Compound  Symmetry  System  Method  Remark  Result
the aqueous cleavage of the Ti-N bond of TiF3-NH2 (a cluster model of the oxidised surface of a nitride of Ti) by H3PO4  -  3 further explicit waters, etchant at 1 mol/L, a path on which the metal first binds the new group  ωB97M-V/SMD//B3LYP-D4  this method missed its lab check; the metal has fewer neighbors than in many solids, so may react far more easily than its film; the metal may hold too few waters; ωB97M-V's barriers on metals are below measured ones  gas-phase electronic component of the free-energy barrier at 25 °C -53.9 kJ/mol; implicit solvation contribution to the free energy barrier at 25 °C 107.7 kJ/mol; zero-point vibrational energy (ZPVE) contribution to the Gibbs energy of activation at 25 °C -5.0 kJ/mol; thermal enthalpy component of the free energy barrier at 25 °C -1.2 kJ/mol; entropic contribution (−TΔS‡) to the Gibbs free energy of activation at 25 °C 3.0 kJ/mol
hexagonal GaN  -  defect pair of P at the N position and P at the N position (PN–PN), charge +1, spin 1/2, about Cs symmetry, nucleus: Ga with 4 N at 1.94 to 1.96 Å, 3.3 Å from the atom with the most spin, mean of 2 alike  HSE06  this charge is never the stable one; the isotropic part lacks core polarization  gallium-69 contact hyperfine constant -8.95 MHz; dipolar hyperfine coupling T(⁶⁹Ga) (A∥ = A_iso + 2T) 0.91 MHz
Ir(111), with a quarter layer of O in fcc hollows (2×2)  -  In atom (bonded to 3 Cl, and to 3 Ir of the surface) of intact adsorbed InCl3, coverage 0.98 per nm²  RPBE ΔSCF on r²SCAN+rVV10 geometries  not checked against measurements; partly dissociated, with a bond stretched by over 18%  XPS chemical shift of In 3d5/2 vs. In bonded to 3 Cl in InCl3(g) (adsorbate-free surface work function added) -3.47 eV
zincblende BN  -  Co at the B position (CoB), charge -1, spin 3/2, about Td symmetry, nucleus: N with 4 B at 1.54 to 1.57 Å, 3.98 Å from the atom with the most spin, mean of 12 alike  DD-PBE0 on HSE06 geometries  -  isotropic hyperfine parameter A_iso of ¹⁴N 1.09 MHz; ¹⁴N anisotropic hyperfine constant b (A∥ = a + 2b) 0.20 MHz; quadrupolar coupling constant CQ for nitrogen-14 -0.48 MHz; atomic spin population (Voronoi partitioning) 0.007 electrons
amorphous ternary oxide containing indium and gallium in a mole ratio of 1 to 1  -  Ga atom (bonded to 4 O; 3.30 Å from the defect) at interstitial H (charge -1; as H on metal; nearest metals Ga at 1.5 Å, In at 2.3 Å, Ga at 3.2 Å, In at 3.3 Å and Ga at 3.3 Å)  r2SCAN  such values missed their lab check; a learned potential made the glass; usually not the lowest form at this charge  C_Q(⁷¹Ga) 11.9 MHz; EFG asymmetry parameter η 0.75
CoSi2  Fm-3m  Hf at the Co position (HfCo)  PBEsol on r²SCAN geometries  not checked against measurements  heat of solution of hafnium (references: bulk Hf and bulk Co) 3.20 eV
Re  P63/mmc  self-supporting film (orientation (10-10), thickness 1.91 nm), 16 atomic layers, both surfaces Re-terminated and cleaved 0.80 Å above the next layer, T = 300 K, transport along [1-210]  RPBE on rescaled r²SCAN geometries  not checked against measurements  ballistic conductance per width G/W at -0.2 eV relative to the Fermi level 26.1 G₀/nm; ballistic conductance per width G/W at -0.1 eV relative to the Fermi level 25.9 G₀/nm; ballistic conductance per width G/W at +0.1 eV relative to the Fermi level 25.4 G₀/nm; ballistic conductance per width G/W at +0.2 eV relative to the Fermi level 25.8 G₀/nm
otherwise hydrogen-terminated Si(001) 2x1 surface with rebonded SB-type steps  -  reaction Br* + H* → HBr(g) (recombinative desorption) at the two atoms of the upper terrace's last dimer (Si-Br and Si-H), surface supercell of 4.73 nm²  RPBE//r²SCAN+rVV10  not checked against measurements; a structure isn't fully relaxed  reaction energy to the separated products 2.53 eV
HfSiO4  I41/amd  Ti on Hf's site, charge -2, spin 1, about Cs symmetry, nucleus: Si with 4 O at 1.60 to 1.64 Å, 3.66 Å from the atom with the most spin, mean of 2 alike  HSE06  the isotropic part lacks core polarization  smallest-magnitude principal value of the ²⁹Si hyperfine tensor -1.36 MHz; ²⁹Si principal hyperfine coupling constant (intermediate in magnitude) -1.94 MHz; ²⁹Si A-tensor eigenvalue of greatest magnitude -2.41 MHz
7-cation-layer free-standing (0001) slab of hexagonal wurtzite GaN (P63mc)  -  2×2 slab, 3 OH⁻ on the positive face and 3 H⁺ on the negative face, 1 Sc on the Ga sublattice per 35 Å² cell, in the outermost cation layer next to the H⁺-covered face  r²SCAN+rVV10  not checked against measurements; sensitive to the arrangement of H  ΔE_vac(doped) − ΔE_vac(undoped) with ΔE_vac taken as positive minus negative polar face -0.06 eV
CF4 adsorbed on Ge(100)-(2×1), with one H on each dimer atom  -  coverage 0.78 per nm², intact  HSE06-D3//r²SCAN+rVV10  not checked against measurements  adsorption energy, defined as E(adsorbate/surface) − E(surface) − E(free adsorbate) -0.15 eV
gas-phase silyl-transfer TS leading from the reactants MoO2I2 and SiH2Cl2 to the products MoO2(SiHCl2)I and HI  -  via the spin-singlet route  ωB97X-D3(BJ)  -  length of the breaking Mo–I bond 2.96 angstrom; Mo-I Mayer bond order (breaking bond) 0.54; length of the breaking H–Si bond 2.08 angstrom; H-Si Mayer bond order (breaking bond) 0.09; incipient Mo–Si bond distance 2.60 angstrom; Mayer bond index for the forming Mo-Si bond 0.74
orthorhombic Hf0.5Zr0.5O2 between W(001) electrodes  -  W atom (bonded to 1 H at 1.85 Å and 10 W at 2.74 to 3.23 Å; bonded to the added H; 3.1 Å into the electrode from the electrode's outer plane that the polarization points away from) at interstitial H (3.0 Å into the electrode from the electrode's outer plane that the polarization points towards) in a stack  LAK ΔSCF on r²SCAN geometries  atoms' shifts narrowly missed their lab check; one small model of the interface  W 4f core-level shift relative to the same atom in the defect-free structure 0.15 eV
hexagonal La2O3(0001) hydroxylated to 10.0 OH groups/nm²  -  surface O atom (bonded to H and 2 La, and to Zr of the adsorbate; level with the adsorbate-free surface's top heavy atom) beside the adsorbed product of the step O-H* + O-Zr(NMe2)3* → (O)2Zr(NMe2)2* + HNMe2 (earlier: Zr(NMe2)4 binds at O-H and loses NMe2 as HNMe2), areal coverage of 0.83 per square nanometer  r²SCAN ΔSCF on r²SCAN+rVV10 geometries  its lab check passed, but had no case like this; one of several forms of this termination; the surface is metastable, as it has a lower form; the product may have lower forms; a little less sure, as it converged slowly  O 1s BE (vs. E_vac of the adsorbate-free surface, one-point calibration to experiment) 534.78 eV
MgO  Fm-3m  defect pair of Ga at the Mg position and Sc at the Mg position (GaMg–ScMg), charge +1, spin 1/2, about C2v symmetry, nucleus: Mg with 6 O at 2.07 to 2.11 Å, 4.24 Å from the atom with the most spin, mean of 2 alike  r²SCAN on HSE06 geometries  this charge is never the stable one  magnesium-25 quadrupole coupling constant eQV_zz/h -1.79 MHz; atomic spin population (Voronoi partitioning) 0.009 electrons
the reaction Al(dmap)(CH3)2* → Al(CH3)2* + dmap* on Ni(111)  -  dmap: 1-dimethylamino-2-propoxide  r²SCAN+rVV10//rev-vdW-DF2  the same calculation in rev-vdW-DF2 missed its lab check; a pose with a barely broken bond is lower; only an estimate, as no saddle converged; further bonds break past the saddle  activation energy from the adsorbed reactant 1.04 eV
amorphous ternary oxide containing gallium and zinc in a mole ratio of 2 to 1  -  O atom (bonded to 2 Ga and 1 Zn; 2.79 Å from the defect) at interstitial H (charge +1; as a hydroxyl; nearest metals Ga at 2.3 Å, Zn at 2.4 Å, Ga at 2.5 Å, Ga at 2.5 Å and Zn at 2.6 Å)  LAK on r²SCAN geometries  such values missed their lab check; a learned potential made the glass  ¹⁷O quadrupolar coupling constant C_Q 4.56 MHz
aminated monoclinic HfO2(001), with 3.8 bridging NH2 and 3.8 bridging OH per nm², then modified (added HF: 0.9 per nm²)  -  recoil ejection of F from the surface, 10.18 eV F recoil perpendicular to and away from the surface, site 1.60 Å below the outermost atom, 2 F–Hf surface bonds, cell area 1.06 nm², 0 K, one run  r²SCAN molecular dynamics  the fragment may still share charge with the slab where its flight was stopped  displacement of F along the outward surface normal after 42.93 fs 3.57 angstrom; displacement of F along the outward surface normal after 49.37 fs 4.01 angstrom; displacement of F along the outward surface normal after 57.42 fs 4.54 angstrom; displacement of F along the outward surface normal after 65.81 fs 5.06 angstrom; displacement of F along the outward surface normal after 74.47 fs 5.58 angstrom
interstitial H in amorphous In-Si-Zn oxide (In:Si:Zn = 3:1:2)  -  18 sampled sites that can trap electrons, Fermi level at the conduction band minimum  HSE06  a learned potential made the glass; not checked against measurements  sites stable in the +1 charge state, as a share of all sites 100 %
hydroxyl-terminated beta-Ga2O3 (010) surface carrying 5.8 OH/nm² at terminal sites and 5.8 OH/nm² at bridging sites  -  Zr atom (in Cl3Zr; bonded to 3 Cl, and to 3 O of the surface) of the adsorbed product of the step O-H* + ZrCl4 → O-ZrCl3* + HCl, areal coverage of 0.73 per square nanometer  r²SCAN+rVV10  the product may have lower forms  distance from Zr to its nearest bonded Cl neighbour 2.39 angstrom; maximum Zr–Cl bond length 2.53 angstrom; minimum adsorbate–substrate bond length d(Zr–O) 2.06 angstrom; Zr-O bond length to surface (max) 2.21 angstrom; height above the topmost non-hydrogen atom of the adsorbate-free surface 0.3 angstrom
the reaction 2 Al(C2H5)3(g) + 1/3 Ru3(CO)12(g) → RuAl2(s) + 6 C2H4(g) + 4 CO(g) + 3 H2(g)  -  -  ωB97M(2) with measured sublimation enthalpies and rev-vdW-DF2's formation energy of the solid  the same calculation in ωB97M-V missed its lab check  298 K reaction enthalpy 5.47 eV
alpha-quartz SiO2  P3221  C on Si's site next to N on O's site, in its lowest form at each charge  DD-r²SCAN  the supercell may bias an open shell's anisotropy; not checked against measurements  formation energy sensitivity to equibiaxial tensile strain in the (001) plane for the defect with charge 0, ∂E_form/∂ε 101 meV/%; minimum ∂E_form/∂ε over orientations, uniaxial tension along [100] with lateral relaxation, charge state 0 9 meV/%; rate of change of the formation energy with uniaxial-stress tensile strain along [100], q = 0, highest value over orientations 70 meV/%
initially bare rutile GeO2(110), after replacing 3.7 O per nm² by S  -  cell area 1.07 nm²  r²SCAN+rVV10  a rebuilt layer, which a real surface needn't reach; sensitive to the slab's thickness  highest occupied state of the slab's upper half relative to the vacuum level -7.11 eV; lowest unoccupied state in the upper half of the slab, referenced to the vacuum level -5.16 eV
clean (110) surface of IrO2  -  etch step *OH + *OH → *O + H2O(g) (H2O forming from OH and a neighbouring OH; once the site has reacted with 2 HCl), cell area 1.20 nm²  r²SCAN+rVV10  not checked against measurements; its electronic state is in doubt; the initial surface may have a lower form  reaction energy excluding product desorption 1.47 eV